DFT results

r2SCAN ΔSCF on r2SCAN+rVV10 geometries run on bare TiN(100) surface, Zr atom (bonded to 3 N and 5 C, and to N of the surface) of intact adsorbed ZrCp(NMe2)3, 0.86 nm⁻² coverage (remark: its lab check passed, but had no case like this; its calibration, in a metal, may not carry over; less sure for a transition metal in a compound) finished: Fermi-referenced Zr 3d5/2 XPS binding energy calibrated to a single measured peak = 180.85 eV
DD-RSH-CAM run on zinc-blende GaAs [F-43m, cubic], Mn interstitial (Mn(i)) (remark: a lower state may be missing; spin-orbit coupling matters here, and is left out; less sure for a partly filled d or f shell; this method missed its lab check) finished: transition level ε(+2/+1) measured from the VBM = 1.57 eV, transition level ε(+2/+1) measured down from the CBM = 0.01 eV
PBEsol + Landauer transport run on interstitial B at the (113) twin boundary in C54 TiSi2, 1.4 solute atoms per nm², with a the shortest axis and c the longest (remark: the same calculation in r2SCAN missed its lab check on pure metals' clean boundaries; may not be converged) finished: impurity-induced excess boundary resistance (resistance × area) = 0.080 fΩ m², area-specific resistance = 1.74 fΩ m², mean electron reflection probability = 51.1 %, Landauer conductance per unit cross-sectional area = 0.2938 ×10¹⁵ S/m²
r2SCAN meta-GGA run on Si at the Σ3 (111)[1-10] symmetric tilt grain boundary in bcc Mo, substituting on the most open Mo site, one solute atom per 0.69 nm² (remark: this method missed its lab check) finished: solute segregation energy, referenced to a substitutional site in bulk Mo (negative values favour segregation) = -0.09 eV
DFT (PBEsol) run on θ-Al2O3 [C2/m], Ge migration by the vacancy mechanism, path: the lowest for long-range travel along one line, on Al's site, paired with a vacancy of Al, charge -2 (remark: not checked against measurements) finished: activation barrier for hopping = 2.86 eV, ΔV_m (> 0 if the migration barrier rises under compression) = -2.8 Å^3, biaxial strain sensitivity of the activation energy for migration, (001) plane, tension positive = 4 meV/%, slope of the hopping barrier versus tensile strain for uniaxial loading along [100] = 86 meV/%
HSE06 on r2SCAN geometries run on amorphous 1:1:2 indium-gallium-zinc oxide, O atom (bonded to 1 Ga and 2 Zn; 3.41 Å from the defect) at an O vacancy holding one H (charge -1; as H on metal; the missing O was bonded to 2 In and 2 Zn; nearest metals Zn at 1.6 Å, In at 1.9 Å, Zn at 2.3 Å, In at 2.8 Å and Zn at 3.5 Å) (remark: such values missed their lab check; a learned potential made the glass; metals trap two of the electrons, and in HSE06 such forms are almost never as stable as charge +1; the sign means little, as η is near 1) finished: ¹⁷O quadrupole coupling constant (C_Q) = -4.40 MHz
r2SCAN meta-GGA run on amorphous In-Ga oxide (In:Ga = 1:5), O atom (bonded to 2 Ga; to 3 Ga without the defect; 2.01 Å from the defect) at an O vacancy (charge +2; the missing O was bonded to 4 Ga; nearest metals Ga at 2.2 Å, Ga at 2.2 Å, Ga at 2.5 Å, Ga at 2.7 Å and Ga at 3.5 Å) (remark: not checked against measurements; a learned potential made the glass; without the cell's charged background, about 0.2 eV higher per unit of positive charge; with the core hole its sign may differ) finished: initial-state O 1s core-level binding energy shift relative to the O average in the defect-free film = -0.83 eV, initial-state O 1s core-level binding energy shift relative to the same atom in the defect-free structure = -0.89 eV
PBEsol ΔSCF on r2SCAN+rVV10 geometries run on bare W(110) slab, Cl atom (bonded to 3 W of the surface; one of 3 alike) of reacted SiCl4 (split into ClSi (on W) and 3 × Cl (on W)), 0.88 nm⁻² coverage (remark: not checked against measurements; other products may be lower) finished: Cl 2p3/2 binding energy shift relative to Cl bonded to Si in gas-phase SiCl4 (work function of the adsorbate-free surface added) = -2.16 eV